Compound; Case; Theory; Remark; Out-of-plane electric field in the film (negative if it opposes the polarization) [MV/cm]
ferroelectric Pca2_1 Hf₀.₅Zr₀.₅O₂(001) film sandwiched between O-terminated RuO₂(100) electrodes under short-circuit conditions; 8 cation planes thick, ordered alloy, rutile RuO2 strained to fit the film, abrupt single-domain model, polarization counted from cubic fluorite, with 1/2 O added for each outermost cation at its top interface, polarized away from the top interface; TASK on r²SCAN+rVV10 geometries; "not checked against measurements; sensitive to spin; the film became distorted at an interface"; -11.6